First-principles data

crystal & case & functional & remark & log10 of the forward rate coefficient in s⁻¹ at 200 °C & log10 of the forward rate coefficient in s⁻¹ at 300 °C & log10 of the forward rate coefficient in s⁻¹ at 400 °C & log10 of the site-normalized backward rate constant in s⁻¹ at unit coverages, 300 °C \\
\hline
reaction Cu(dmap)2* → Cu(CH3N(CH3)CH2C(CH3)O)(dmap)* + H* on Al/Cu-terminated θ-CuAl2(101) & dmap: 1-dimethylamino-2-propoxide & harmonic transition-state theory on r2SCAN+rVV10//rev-vdW-DF2 & the same calculation in rev-vdW-DF2 missed its lab check on barriers; a bond is so stretched that an adsorbate may be little more than its pieces; the barrier may be far too high, as the path may not begin at the reactant's lowest pose; it probably has a faster way to split & -2.7 & 0.1 & 2.2 & 5.9 \\
reaction WH2Cp2* → WH2(cyclo[CCHCHCHCH])(Cp)* + H* on W(110) & - & harmonic transition-state theory on RPBE//rev-vdW-DF2 & an adsorbate's ring lies on the surface, and has nearly left its metal; it probably has a faster way to split & 6.3 & 7.6 & 8.5 & -0.5 \\
O abstraction from HCOOH* forming CHOH* and O* on Ir(111) functionalized with 1.9 acac per nm² & 1.61 nm² cell, acac: acetylacetonate & harmonic transition-state theory on optB88-vdW//rev-vdW-DF2 & the same calculation in rev-vdW-DF2 missed its lab check on clean surfaces' barriers & 1.6 & 3.4 & 4.6 & 6.8 \\
reaction HfH(cyclo[CCHCHCHCH])Cp(NH)* → HfH(cyclo[CCHCHCHCH])(NH)* + (Cp)* on Hf/N-terminated HfN(100) & - & harmonic transition-state theory on rev-vdW-DF2 & this method missed its lab check on barriers; the saddle has no imaginary mode on a rigid slab; the barrier may be too low, as DFT didn't follow the whole path & 2.9 & 4.5 & 5.6 & 4.6 \\